r2SCAN+rVV10 gives the (11-20) surface of BaReF6 (space group R-3m) (11.2 Å film) an ionisation energy of 5.94 eV.
GGA-PBEsol gives Hf substituting for Y (site 2 of 2) in Y3Zn2Ga4 (space group C2/m) (1 in 9) a substitution energy of 0.75 eV.
HSE06 hybrid DFT predicts that a neutral germanium interstitial in Mn2Ga2Ge (manganese gallium germanide) (space group No. 164) (30-atom cell, from the pure elements) (remark: doubtful: it includes the strain energy of another functional's geometry) has a defect formation enthalpy ΔHf of 1.92 eV.
r2SCAN meta-GGA gives Ti6ZnAl intermetallic (space group No. 200) a cell parameter a of 5.072 Å, a calculated density of 4.830 g/cm3, an average nearest-neighbor distance of 2.595 Å and an average nearest-neighbor distance around Al (CN = 12) of 2.840 Å.
r2SCAN meta-GGA predicts that CoPt2Cu4 intermetallic (space group No. 71) has a N(E) within ~0.2 eV of EF of 0.401 states/eV per atom, a spin polarisation near the Fermi level of -14.21 % and a largest local magnetic moment (spin contribution) of 2.093 μ_B.
HSE06 hybrid DFT predicts that a (001)-oriented surface of MoCoGe (molybdenum cobalt germanide) (space group No. 62) (13.9 Å film) has a calculated VBM–CBM gap of 0.00 eV.
r2SCAN meta-GGA gives the (001) surface of RuIr (space group Pmma) (18.8 Å film) an average nearest-neighbor distance of 2.645 Å, a slab thickness d between the centres of the outermost atoms of 17.01 Å and a shortest interatomic distance d_min of 2.601 Å.
HSE12s gives a (11-20)-oriented surface of Cr2AlC (chromium aluminum carbide) (space group No. 166) (7.0 Å film) (remark: doubtful) a work function of 3.89 eV.
BLYP gives a (110)-oriented surface of Y2IrNi intermetallic (space group No. 225) (4.8 Å film) a work function of 2.05 eV.
GGA-PBEsol gives a (001)-oriented surface of Hf2Sb (hafnium antimonide) (space group No. 139) (9.4 Å film) a N(E) within ~0.2 eV of EF of 1.427 states/eV per atom.
r2SCAN meta-GGA predicts that a lithium dopant on a zinc site (next to 6 La and 3 Mg) in MgLaZn intermetallic (space group No. 157) (1 in 9) has a N(E) within ~0.4 eV of EF of 0.808 states/eV per atom.
SevenNet-l3i5 (machine-learned potential) gives Co3Ga2Ge2 (space group Immm) an incompressibility of 135 GPa.
HSE06 hybrid DFT predicts that YPdZn intermetallic (space group No. 189) (remark: doubtful: it includes the strain energy of another functional's geometry) has a ΔHf of -0.85 eV atom⁻¹.
GGA-PBEsol gives a neutral oxygen vacancy in RaPdO3 (radium palladium oxide) (space group No. 186) (30-atom cell) (remark: doubtful) a calculated maximum gap around the Fermi energy of 0.686 eV.
BEEF-vdW predicts that ScFeIrRh intermetallic (space group No. 216) has a total magnetic moment per atom of 1.10 μB per atom.
HSE06 hybrid DFT predicts that IrP2 (space group P21/c) has a nearest-neighbor distance averaged over P atoms of 2.207 Å.
r2SCAN meta-GGA gives a carbon dopant on a silicon site in B20 NiSi (space group No. 198) (1 in 16) a cell parameter a of 4.447 Å and an atomic volume change ΔΩ/Ω0 of -1.199 %.
r2SCAN+rVV10 predicts that Ta2NiSi2 (tantalum nickel silicide) (space group No. 12) has a N(E) within ~0.2 eV of EF of 0.164 states/eV per atom.
r2SCAN meta-GGA gives Ti substituting for Cu in Cu3AsS4 (space group P-43m) (1 in 12) (remark: doubtful: the average over energy may be far from the value at the Fermi level itself, and can even change the other way) a N(E) within ~0.4 eV of EF of 0.360 states/eV per atom.
DFT-LDA gives a (110)-oriented surface of KHfO3 (potassium hafnium oxide) (space group No. 15) (7.7 Å film) a conduction band minimum below the vacuum level of 1.47 eV.
SevenNet-l3i5 (machine-learned potential) gives the (0001) surface of Ni (space group R-3m) (12.0 Å film) a surface energy of 1.94 J/m^2. Experimentally, Ni (Fm-3m) has a mean surface energy of 1.86 J/m².
MVS gives TiZr2GeO8 (space group No. 44) a calculated VBM–CBM gap of 2.84 eV.
MACE-MPA-0 (machine-learned potential) predicts that RuNiSi (ruthenium nickel silicide) (space group No. 156) has an elastic stiffness c44 of 52.89 GPa and a ν_VRH of 0.422.
vdW-DF-cx predicts that a (010)-oriented surface of SrZnO2 (strontium zinc oxide) (space group No. 33) (10.8 Å film) (remark: doubtful: it includes the strain energy of another functional's geometry) has a surface energy of 0.95 J/m^2.
HISS gives layered LiRhO2 (space group R-3m) a calculated maximum gap around the Fermi energy of 4.471 eV and a calculated energy gap between occupied and unoccupied states of 4.471 eV.
DFT-LDA predicts that a (001)-oriented surface of Mn2Pd3Au6 intermetallic (space group No. 12) (9.8 Å film) has a calculated VBM–CBM gap of 0.00 eV.
HSE06 hybrid DFT gives an indium dopant on an yttrium site in scheelite-type VYO4 (space group No. 88) (1 in 4) a substitution energy of 6.61 eV.
r2SCAN+SOC predicts that the (110) surface of Ti5Ru3 (space group P4/mmm) (10.8 Å film) (remark: doubtful: it includes the strain energy of another functional's geometry) has a surface energy of 2.38 J/m^2.
HSE06 hybrid DFT predicts that CuCNSe (space group No. 160) has a conduction-band effective mass of 0.45 m_e.
r2SCAN meta-GGA predicts that V3Cr2Ru intermetallic (space group No. 123) has a N(E) within ~0.2 eV of EF of 0.676 states/eV per atom.
HSE12 gives a (10-10)-oriented surface of MgPb2Se3 (magnesium lead selenide) (space group No. 164) (7.2 Å film) an ionisation energy of 5.32 eV.
r2SCAN+SOC gives a (11-20)-oriented surface of Ti4AuZnC2 (titanium gold zinc carbide) (space group No. 187) (7.6 Å film) (remark: doubtful: it includes the strain energy of another functional's geometry) a surface energy of 2.13 J/m^2.